DFT results

Calculations on Mg5Ag6Al [Immm, no. 71] with MS0 yield a DOS near EF (about ±0.4 eV) of 0.257 states/eV per atom.

Calculations on orthorhombic dichromium boride with HSEsol yield a DOS near EF (about ±0.4 eV) of 0.481 states/eV per atom.

Calculations on MnFePtNi9 [P4mm, no. 99] with WC yield a DOS near EF (about ±0.4 eV) of 1.140 states/eV per atom, a DOS spin polarization near EF of -33.91 % and a maximum spin magnetic moment on a single atom of 3.289 Bohr magnetons.

With vdW-DF2, we obtain for Pt2CoRu5Al8 [I4/mmm] (+2% biaxial strain in the (100) plane) a DOS near EF (about ±0.4 eV) of 0.493 states/eV per atom.